According to r2SCAN, B diffusion along the Rh(111)/N-terminated WC-type TaN(0001) coincidence interface (16:13 lattice match, 13.9° rotation, strains of 1.5% and 1.5% in TaN) (remark: this method missed its lab check; an idealized interface) has an energy of the substitutional B above the most stable state of B there of 0.00 eV and an energy of the interstitial B above the most stable state of B there of 0.00 eV.
At the HSE06 level, an O vacancy near the SiO2/Al0.25Ga0.75N interface, polar faces of Al0.25Ga0.75N (3.6 Å into the amorphous SiO2 from interface 1, the metal face, (0001), of Al0.25Ga0.75N against SiO2, at a site bonded to 2 Si, Fermi level at the VBM of Al0.25Ga0.75N, against O2 molecules) (remark: one site in one model; not checked against measurements) shows a formation energy (charge +2) of 0.61 eV, a formation energy (charge +1) of 3.13 eV and a formation energy (charge 0) of 6.15 eV.
At the rev-vdW-DF2 level, the reaction Co(EtCp)2* → Co(EtCp)* + (EtCp)* on Co(0001) (remark: this method missed its lab check; the path may rise further; only an estimate, as no saddle converged) shows an activation barrier from the adsorbed reactant of 1.41 eV and an energy of the transition state relative to the gas-phase reactant of -0.42 eV.
At the PBEsol level, the band of the Si-O stretch of OH bonded to Si (mixed with the motion of the slab's own bonds; 3 modes per cell) at the reacting site after the step O-H* + HfBr4 → O-HfBr3* + HBr on α-cristobalite SiO2(101) with 4.9 single silanols per nm² (1.6 nm² cell) (remark: not checked against measurements; the product may have lower forms; rough, from few k-points) shows an infrared intensity (per cell, summed over both in-plane directions) of 220 km/mol.
According to harmonic transition-state theory on RPBE//rev-vdW-DF2, the reaction Hf(N(CH3)2)2(NH3)(Cp)* → Hf(N(CH3)2)2(Cp)* + NH3* on Hf/N-terminated HfN(100) has a log10 of the forward rate constant in s⁻¹ (200 °C) of 13.0, a log10 of the forward rate constant in s⁻¹ (300 °C) of 13.1, a log10 of the forward rate constant in s⁻¹ (400 °C) of 13.1 and a log10 of the backward rate constant in s⁻¹ (300 °C, per site at unit coverages) of 1.1.
At the HSE06//r²SCAN+rVV10 level, the reaction OH(surface) + HF(g) → F(surface) + H2O(g) on rearranged form of amorphous Al2O3 with OH, after replacing 1.8 OH per nm² by F (1.11 nm² cell) (remark: not checked against measurements; a lower structure may exist; one patch of a glass that a learned potential made) shows a mean reaction energy (from 0.9 per nm² up to this coverage) of -0.24 eV.
According to HSE06 (partly with r²SCAN force constants) + T-matrix and Boltzmann transport, a Co atom occupying a C lattice site in 3C-silicon carbide (+2 charge state, spin 1/2, Co relaxed to an interstitial-like position next to its vacated site, excluding scattering by free carriers) (remark: the same calculation in r2SCAN missed its lab check on dopants that give free carriers; the defect's scattering is probably a little low; leaves out scattering by the defect's spin or reorientation; may not be converged in the phonon mesh; from a small supercell, whose images affect the defect strongly; rough, as a distortion around the defect is nearly unstable) has a threshold defect concentration (lowering the lattice thermal conductivity at 300 K by 10%) of 1.5e+18 cm⁻³ and a threshold defect concentration (lowering the lattice thermal conductivity at 300 K by 50%) of 2.3e+19 cm⁻³.
At the LAK on r²SCAN geometries level, an O atom (neighbours Zn at 1.95 Å (which has 4 O), Zn at 1.95 Å (4 O), In at 2.14 Å (6 O), In at 2.29 Å (4 O); 3.68 Å from the defect) at an O vacancy holding one H (charge -1; as H on metal; the missing O was bonded to 2 In and 1 Zn; nearest metals In at 1.5 Å, In at 1.8 Å, Zn at 2.1 Å, Ga at 3.3 Å and Zn at 3.5 Å) in low-density a-InGaZnO4 (ρ = 5.24 g/cm³) (remark: such values missed their lab check; a learned potential made the glass; it may ionize in a larger cell; metals trap two of the electrons, and in HSE06 such forms are almost never as stable as charge +1) shows a quadrupole coupling C_Q of ¹⁷O of -1.80 MHz and a field-gradient asymmetry η of 0.51.
According to r²SCAN-D4//ωB97X-D3(BJ), an intermediate minimum on the potential energy surface for the gas-phase oxidative addition Ni(CO)3 + PH3 → NiH(PH2)(CO)3 (singlet state, old and new bonds both present) (remark: not checked against measurements) has an enthalpy at 298 K relative to the separated reactants of -33.5 kJ/mol.
At the PBEsol level, Ba/Nb co-doped orthorhombic Pbcn HfO2 with 6.25% Ba and 12.5% Nb on the cation sites (zero pressure, one Hf26Nb4Ba2O64 SQS) (remark: not checked against measurements) shows a shortest edge of the pseudocubic cell of 4.938 Å, a middle edge of the pseudocubic cell of 5.219 Å and a longest edge of the pseudocubic cell of 5.668 Å.
At the r2SCAN level, a Ga atom (bonded to 4 O; 2.58 Å from the defect) at an O vacancy holding one H (charge +1; as H on metal; the missing O was bonded to 3 Ga; nearest metals Ga at 1.7 Å, Ga at 1.8 Å, Ga at 2.6 Å, Ga at 3.3 Å and Ga at 3.4 Å) in amorphous ternary oxide containing gallium and zinc in a mole ratio of 5 to 1 (remark: such values missed their lab check; a learned potential made the glass; includes a lasting rearrangement of the glass) shows a quadrupole coupling C_Q of ⁷¹Ga of 19.3 MHz and a field-gradient asymmetry η of 0.45.
At the G0W0@ωB97X-D3(BJ)//ωB97X-D3(BJ) level, gaseous Zn(NMe2) (name: (dimethylamido)zinc) (remark: not checked against measurements) shows a binding energy of occupied level 1 (counted from the highest, with levels of like energy grouped) of 7.7 eV, a binding energy of occupied level 2 (counted from the highest, with levels of like energy grouped) of 7.8 eV, a binding energy of occupied level 3 (counted from the highest, with levels of like energy grouped) of 8.0 eV, a binding energy of occupied level 4 (counted from the highest, with levels of like energy grouped) of 11.1 eV, a binding energy of occupied level 5 (counted from the highest, with levels of like energy grouped) of 11.6 eV and a binding energy of occupied level 6 (counted from the highest, with levels of like energy grouped) of 12.8 eV.
At the HISS level, the vacancy–Lu complex (Vac_O–Lu_Hf) in baddeleyite-type hafnium oxide (O sublattice position coordinated by 3 Hf atoms, mean separation 2.08 Å, total spin magnetization 0 μB (charge state +1), 1 μB (charge state 0), metastable state of the 0 defect) (remark: the host also self-traps holes; such barriers missed their lab check, and real ones can be far lower) shows a classical capture barrier from the configuration-coordinate curves (hole capture at charge 0) of 2.35 eV and a Marcus capture barrier (hole capture at charge 0) of 1.80 eV.
At the HSE06-D3(BJ)//r²SCAN+rVV10 level, a neutral Al atom on Si's site in Br-covered Si(001)-2×1 (surface cell area 2.36 nm²) (remark: r2SCAN+rVV10 missed its lab check; its electronic state is in doubt) shows a segregation energy from the ninth atomic layer to the sixth atomic layer (negative if favourable) of -0.02 eV and a segregation energy from the ninth atomic layer to the top atomic layer, with that site's Br gone to the gas as ½ Br2 (negative if favourable) of 0.95 eV.
At the PBEsol ΔSCF on HSE06 geometries level, a Si atom (bonded to 3 Si at 2.30 to 2.42 Å; 2.5 Å from the defect's centre; 2.3 Å into the Si from the interface) at a Si vacancy with added 2 H (charge -1; spin moment 1 μB; 3.4 Å into the Si from the interface) in a stack of SiO2 on (001) silicon (model 3) (remark: atoms' shifts narrowly missed their lab check; one small model of the interface; the frozen core made Si's shifts 12% too large in test molecules) shows an initial-state part of the Si 2p shift (relative to the mean line inside the Si without the defect) of -0.71 eV and a final-state (screening) part of the Si 2p shift (relative to the mean line inside the Si without the defect) of -0.25 eV.
According to HSE06, a-In-Ga-Sn-O (In:Ga:Sn = 1:1:1) containing an H_i defect (remark: a learned potential made the glass; probably too shallow; leaves out levels buried in the valence band) has a standard deviation over sites of the filled Kohn-Sham level of H (charge -1) of 0.27 eV.
At the PBEsol ΔSCF on HSE06 geometries level, a Ga atom (bonded to 3 N at 1.87 to 1.89 Å; 0.0 Å from the defect's centre; 1.0 Å into the GaN from the interface) at a Ga dangling bond (backed by three N) (charge +1; 1.0 Å into the GaN from the interface) in a stack of SiO2 film on the GaN(1-100) substrate (remark: atoms' shifts narrowly missed their lab check; one small model of the interface) shows a core-level Ga 2p binding-energy shift (relative to the same atom without the defect) of 1.79 eV, an initial-state part of the Ga 2p shift (relative to the same atom without the defect) of 1.89 eV and a final-state (screening) part of the Ga 2p shift (relative to the same atom without the defect) of -0.10 eV.
At the r²SCAN-D4/SMD//B3LYP-D4 level, the aqueous cleavage of the Si-Ge bond of SiF3-Ge(GeH3)3 (a cluster model of SiGe) by OH⁻ (3 further explicit waters, etchant at 1 mol/L, associative path) (remark: this method missed its lab check) shows a Gibbs energy of the first intermediate relative to the separated reactants (adduct, 25 °C) of -65.2 kJ/mol, a Gibbs energy of the second transition state relative to the separated reactants (Si-Ge breaks, 25 °C) of -46.7 kJ/mol, a Gibbs energy of the second intermediate relative to the separated reactants (with the bond broken and a new group on the center, 25 °C) of -56.2 kJ/mol, a Gibbs energy of the third transition state relative to the separated reactants (Si-O forms, 25 °C) of -49.8 kJ/mol, a Gibbs energy of the third intermediate relative to the separated reactants (with the bond broken and a new group on the center, 25 °C) of -63.5 kJ/mol and a Gibbs energy of the fourth transition state relative to the separated reactants (H transfer, 25 °C) of -59.0 kJ/mol.
According to DD-RSH-CAM, a Rh atom occupying a Ti lattice site in cubic strontium titanate (remark: less sure for a partly filled d or f shell) has a transition level above valence band (+1/0) of 1.26 eV, a transition level below conduction band (+1/0) of 3.01 eV, a transition level above valence band (0/-1) of 1.53 eV and a transition level below conduction band (0/-1) of 2.74 eV.
At the HSE06 level, a K atom occupying a Ga lattice site in wurtzite gallium nitride (charge -1, spin 1/2, about Cs symmetry, nucleus: N with 4 Ga at 1.93 to 1.96 Å, 2.81 Å from the atom with the most spin, mean of 2 alike) shows a principal ¹⁴N hyperfine value (smallest in size) of 2.66 MHz, a principal ¹⁴N hyperfine value (middle in size) of 2.68 MHz, a principal ¹⁴N hyperfine value (largest in size) of 9.80 MHz and a core-polarization part of the isotropic ¹⁴N hyperfine coupling of -2.22 MHz.
At the PBEsol on r²SCAN geometries level, the recoil ejection of Cl from the surface of aluminum (111) (clean starting surface, added chlorine coverage 7.3 nm⁻²) (Cl recoil perpendicular to and away from the surface, outermost site, 1 Cl–Al surface bond, cell area 0.83 nm², 0 K) (remark: the same calculation in r2SCAN missed its lab check on differences between elements' cohesive energies; may be of another electronic state than r2SCAN's) shows a frozen-atom removal energy (to take neutral Cl far away with every atom frozen) of 5.27 eV.
According to r²SCAN+rVV10, the ligand transfer F* + B(CH3)3 → CH3* + BF(CH3)2, which hands CH3 to a top Zr atom (originally bonded to 6 F) on ZrF4 (β polymorph), (100) surface (surface unit cell of 1.54 nm²) has a zero-point correction to the activation barrier (from the adsorbed state) of 0.02 eV, a zero-point correction to the transition-state energy (relative to the separated reactants) of 0.07 eV, a zero-point correction to the adsorption energy before reaction of 0.05 eV and a zero-point correction to the reaction energy (from the separated reactants to the separated products) of -0.04 eV.
At the rev-vdW-DF2 level, the reaction Ru(CH2CHCH2)2(cod)* → Ru(CH2CHCH2)(CH2CHCH)(cod)* + H* on Ru(0001) precovered with 7.5 CO per nm² (1.59 nm² cell, cod: 1,5-cyclooctadiene) (remark: this method missed its lab check on clean surfaces' barriers; the clean surface's value is doubtful) shows an energy of the transition state less that on the clean surface, both relative to the gas of 0.16 eV.
At the RPBE on r²SCAN geometries level, dissolved La in ZrB2 (P6/mmm) (rich limits set by the pure elements or spontaneous vacancies, ignoring other compounds) (remark: the same calculation in r2SCAN missed its lab check; may not be converged with the cell's size; this route is in doubt) shows an equilibrium activation energy of diffusion by Zr vacancies, from its most stable site (Zr-rich) of 10.64 eV and an equilibrium activation energy of diffusion by Zr vacancies, from its most stable site (B-rich) of 7.65 eV.
According to HSE06//r²SCAN+rVV10, the removal of one surface atom as SiI2(g) on bare 2×2-reconstructed Si(111) containing adatoms and rest atoms, following iodine adsorption to 2.6 × 10¹⁴ cm⁻² (surface unit cell of 1.53 nm²) (remark: not checked against measurements; a rebuilt layer, which a real surface needn't reach; an upper bound) has a removal energy (at the easiest site found, with any ligands taken from the surface) of 4.30 eV.
At the LAK on r²SCAN geometries level, a Zn atom (bonded to 4 O; 3.70 Å from the defect) at an O vacancy with one H 2.3 Å away (charge -1; as H on metal; the missing O was bonded to 1 Ga and 3 Zn; the metals nearest to the vacant site are Zn at 1.3 Å, Ga at 1.5 Å, Zn at 2.0 Å, Zn at 2.4 Å and Zn at 3.5 Å) in amorphous Ga-Zn oxide (Ga:Zn = 1:5) (remark: such values missed their lab check; a learned potential made the glass; metals trap two of the electrons, and in HSE06 such forms are almost never as stable as charge +1) shows a quadrupole coupling C_Q of ⁶⁷Zn of 22.5 MHz.
According to PBEsol with a finer k-mesh on r²SCAN+rVV10 geometries, (001)-oriented polar orthorhombic Hf0.5Zr0.5O2 (space group Pca2_1) between short-circuited vanadium-terminated VN(111) electrodes (8 cation planes thick, ordered alloy, rock-salt VN strained to fit the film, abrupt single-domain model, polarization counted from cubic fluorite, polarized from bottom to top, with one O moved from the film's outermost layer into the electrode at the bottom interface, one per 79 Å², neutral cell) (remark: the same calculation in r2SCAN+rVV10 missed its lab check; an electrode reconstructed; the defect may be spread over several sites) has an energy to move that O into the electrode of 1.02 eV.
At the r2SCAN level, the Si–Be complex (Si_In–Be_In) in cubic indium phosphide (#216) (charge 0, Cs symmetry, local vibrational mode: the 3rd highest of 12 found about its light atoms) (remark: further local modes may be missing; the cell may be too small) shows a share of the mode's kinetic energy (on the defect's Si) of 0.59, a share of the mode's kinetic energy (on a P 2.32 Å from the defect's Si, the higher in share of 2 such) of 0.18, a share of the mode's kinetic energy (on a P 2.32 Å from the defect's Si, the lower in share of 2 such) of 0.18 and an angle of the motion from a ⟨110⟩ direction (for the defect's Si) of 1 degrees.
At the r²SCAN on HSE06 geometries level, Os on C's site in C (Fd-3m) (charge -1, spin 1/2, about C3v symmetry, nucleus: C with 3 C at 1.49 to 1.52 Å and 1 Os at 1.85 Å, 1.85 Å from the atom with the most spin, mean of 3 alike) shows a net spin on the atom (in its Voronoi cell) of 0.030 electrons.
According to r²SCAN on HSE06 geometries, Si on As's site next to Si on As's site in zinc-blende GaAs (F-43m) (charge -1, spin 1/2, about C2v symmetry, nucleus: As with 4 Ga at 2.45 to 2.46 Å, 8.05 Å from the atom with the most spin, mean of 2 alike) (remark: probably depends on the cell's size) has a quadrupole coupling eQVzz/h of ⁷⁵As of 7.92 MHz and a net spin on the atom (in its Voronoi cell) of 0.020 electrons.
According to rev-vdW-DF2, splitting of chemisorbed CH3O into adsorbed CH3 and an oxygen adatom on Al-terminated NiAl(100) has a C-O distance in the transition state (breaking bond) of 2.21 Å, a magnitude of the transition state's imaginary frequency (rigid slab) of 419 cm-1, a net Bader charge on the adsorbate in the transition state of -1.46 e and a zero-point correction to the forward barrier of -0.14 eV.
According to harmonic transition-state theory on rev-vdW-DF2, the reaction Ni(CH2CHCH)* → Ni* + CH2CHCH* on Al-terminated Ni2Al3(10-11) (remark: this method missed its lab check on barriers) has a log10 of the forward rate constant in s⁻¹ (200 °C) of 7.4, a log10 of the forward rate constant in s⁻¹ (300 °C) of 8.3, a log10 of the forward rate constant in s⁻¹ (400 °C) of 9.0 and a log10 of the backward rate constant in s⁻¹ (300 °C, per site at unit coverages) of 9.9.